According to MACE-MPA-0 (machine-learned potential), NiPd2 (001) in I4/mmm (thickness t = 21.8 Å) has a surface energy γ of 1.50 J m⁻². At the PBEsol level, SnPb3S3Se (11-20) in R3m (thickness t = 6.3 Å) (remark: doubtful: the cell's symmetry or starting geometry may have kept it from a lower structure) shows a surface energy γ of 0.50 J m⁻². According to vdW-DF, the (100) surface of WPtCu in P4/nmm (6.9 Å film) (remark: doubtful: it includes the strain energy of another functional's geometry) has a surface energy γ of 2.35 J m⁻². At the r²SCAN level, Pt6Rh2Ru (010) in C2/m (thickness t = 5.8 Å) shows a surface energy γ of 2.32 J m⁻². According to mBEEF, Mo2TaTi (110) in P4mm (thickness t = 11.1 Å) (remark: doubtful: it includes the strain energy of another functional's geometry) has a surface energy γ of 2.49 J m⁻². At the AM05 level, Al4Pt2RhRu (110) in P4mm (thickness t = 10.9 Å) (remark: doubtful: it includes the strain energy of another functional's geometry) shows a surface energy γ of 1.84 J m⁻². At the r²SCAN level, AlCo2Ge2 (0001) in P-3m1 (thickness t = 4.7 Å) shows a surface energy γ of 1.03 J m⁻². According to PET-OMAD-S (machine-learned potential), the (0001) surface of YPt2Pd3 in R-3m (7.0 Å film) has a surface energy γ of 1.43 J m⁻². According to PBEsol, Ni5Pt (10-10) in P-3m1 (thickness t = 6.6 Å) has a surface energy γ of 2.35 J m⁻². According to r²SCAN, the (001) surface of CaCu2In in Pmma (21.5 Å film) has a surface energy γ of 0.69 J m⁻². According to r2SCAN+rVV10, Cu3NiPt (010) in Imm2 (thickness t = 7.0 Å) has a surface energy γ of 2.26 J m⁻². At the PBEsol level, WMnBaO6 (11-20) in P312 (thickness t = 10.2 Å) shows a surface energy γ of 0.82 J m⁻². According to HSE06, FeCuSr2O3S (100) in P4/nmm (thickness t = 3.8 Å) (remark: doubtful: it includes the strain energy of another functional's geometry) has a surface energy γ of 0.77 J m⁻². According to MACE-MPA-0 (machine-learned potential), praseodymium cuprate (100) in I4/mmm (thickness t = 5.9 Å) has a surface energy γ of 1.09 J m⁻². At the PBEsol level, InRh2P (100) in Pmmn (thickness t = 7.1 Å) shows a surface energy γ of 1.54 J m⁻². According to HSE12, Al2NiRu2 (110) in I4mm (thickness t = 6.2 Å) (remark: doubtful: it includes the strain energy of another functional's geometry) has a surface energy γ of 2.13 J m⁻². According to PET-OMAD-S (machine-learned potential), stannite CdAg2GeSe4 (100) in I-42m (thickness t = 8.8 Å) has a surface energy γ of 0.56 J m⁻². At the SevenNet-l3i5 (machine-learned potential) level, the (010) surface of LaZn2GaGe in Imm2 (6.4 Å film) shows a surface energy γ of 0.64 J m⁻². At the r²SCAN level, EuLiO2 (100) in Pnma (thickness t = 5.6 Å) shows a surface energy γ of 1.14 J m⁻². According to MACE-MPA-0 (machine-learned potential), Ni5Pt3 (110) in P4/mmm (thickness t = 5.6 Å) has a surface energy γ of 2.02 J m⁻². According to PBEsol, the (100) surface of CdZn2SSe2 in I-4m2 (4.0 Å film) has a surface energy γ of 0.33 J m⁻². At the HISS level, the (001) surface of YWN2 in Pnma (10.4 Å film) (remark: doubtful: it includes the strain energy of another functional's geometry) shows a surface energy γ of 2.64 J m⁻². According to r2SCAN+rVV10, Fe2La3B2N3 (100) in I4/mmm (thickness t = 5.5 Å) has a surface energy γ of 1.87 J m⁻². According to SevenNet-l3i5 (machine-learned potential), SnAu9 (100) in C2/m (thickness t = 4.7 Å) has a surface energy γ of 0.79 J m⁻².